Simulation summary

molybdenum indium aluminum antimonide MoIn₃Al₈Sb₁₂ (space group P1) by r2SCAN+rVV10 → elastic shear modulus 23 GPa, tensile modulus 59 GPa
Y₂P₄O₁₃ (space group C2/c) by r2SCAN+rVV10 → incompressibility 71 GPa
ZnInAlS4 (space group I-4) by r2SCAN's harmonic phonons, and in part a learned potential's expansion of a structure that it relaxed and DFT didn't → zero-point correction to Eg calculated with r2SCAN phonons -175 meV, ΔEg(300 K) vs. the clamped-nuclei gap (r²SCAN phonons) -354 meV, rate of band-gap change with temperature around 300 K, using r2SCAN lattice dynamics -0.878 meV/K
Zr8C4N3 (space group C2/m) by r²SCAN → ΔHf -1.38 eV atom⁻¹
lead titanium oxide Pb₂TiO₄ (space group Pnma), start: r²SCAN by G0W0@r2SCAN → smallest vertical quasi-particle gap at the G₀W₀ level with an r²SCAN reference 4.41 eV, direct QP gap minus fundamental QP gap (G_0W_0 from r2SCAN) 0.48 eV
Mg2Ag5Cd5 (space group C2/m) by r²SCAN → energy relative to competing phases 15 meV/atom, DOS at the Fermi level 0.23 per eV per atom
rock-salt LaSe (space group Fm-3m) by r2SCAN+rVV10 → magnetic moment 0.00 μ_B/atom
Sb(NS₂)₈(AsF₆)₇F₆ (space group C2/m) by rev-vdW-DF2 → ΔHf -1.47 eV atom⁻¹
sodium iron germanide NaFe₆Ge₆ (space group Immm) by r²SCAN → magnetic moment 0.00 μ_B/atom
K2Mg(CO3)2 (space group R-3m) by r2SCAN+rVV10 → magnetic moment 0.00 μ_B/atom
NbPt₂ intermetallic (space group Immm), (013) surface by r²SCAN → γ_surf 2.30 J/m²
HgIn2O4 (space group Fd-3m) by r²SCAN → elastic shear modulus 41 GPa, tensile modulus 112 GPa
P₄O₆ (space group P2₁/m) by an optimally tuned hybrid (PBE-based) → calculated difference between the minimum direct gap and the fundamental gap with the optimally tuned hybrid functional 0.06 eV, tuned short-range exact-exchange mixing parameter 47.4 %, spread of the Wannier function used for tuning 5.76 Å²
Y3Al (space group Pm-3m) by r²SCAN → ΔHf -0.18 eV atom⁻¹
YZrCo₇ intermetallic (space group R3̄m), (112̄6) surface by r²SCAN → γ_surf 2.19 J/m²
zinc indium tin oxide ZnIn₂SnO₆ (space group Ibca) by r2SCAN+rVV10 → ρ_calc 6.90 g/cc, energy relative to competing phases 31 meV/atom, cohesion energy 4.60 eV atom⁻¹